First-principles data

Within TASK, Zn on Si's site near the interface of amorphous SiO2 on amorphous InGaZnO4 (model 2) (1.9 Å into the amorphous SiO2 from interface 2, at a site bonded to 4 O) (remark: one site in one model; shallow levels aren't counted; includes a wider rearrangement of the stack) is found to have a stable charge state at the VBM of amorphous InGaZnO4 of 0.00 e and an equilibrium defect charge in the n-type limit, EF = EC of amorphous InGaZnO4 of -2 e.